Compound & Space group & Case & Functional & Remark & ⁹¹Zr Fermi contact term A$_{iso}$ [MHz] \\
\hline
monoclinic zirconium dioxide & P2$_{1}$/c & complex formed by Sr substituting for Zr and an O vacancy, charge +1, spin 1/2, on the O site with 3 Zr at a mean 2.09 Å, about C1 symmetry, nucleus: Zr with 7 O at 2.03 to 2.26 Å, 2.17 Å from the atom with the most spin & PBEsol on HSE06 geometries & this charge is never the stable one; the isotropic part is numerically unsure by about 3 MHz; the isotropic part lacks core polarization & 0.38 \\
ordered Hf$_{0.5}$Zr$_{0.5}$O$_{2}$ & Pc & complex formed by C substituting for O and Sr substituting for Hf, polar orthorhombic phase, Hf and Zr in alternate (001) planes, charge +1, spin 1/2, on the O site with 2 Hf and 2 Zr at a mean 2.19 Å, about C1 symmetry, nucleus: Zr with 7 O at 2.01 to 2.31 Å, 3.26 Å from the atom with the most spin & DD-PBE0 on HSE06 geometries & this charge is never the stable one; the isotropic part is numerically unsure by about 3 MHz; the isotropic part lacks core polarization & -19.6 \\